DFT results

r²SCAN predicts that the (001) face of beta-TaNO (10.3 Å thick film) has an ionization energy of 7.19 eV.
PET-OMat-S (machine-learned potential) gives the (11-20) surface of NiAl [R-3m] (5.4 Å film) a surface energy of 1.60 J/m2.
LAK gives a neutral oxygen vacancy in calcite-type magnesium carbonate (pure-element reservoirs, 40-atom supercell) (remark: doubtful: it includes the strain energy of another functional's geometry) a formation energy of 5.34 eV.
RPBE predicts that trigonal ordered ZnSe₀.₅Te₀.₅ [P3m1] has a mean electron effective mass of 0.09 m_e.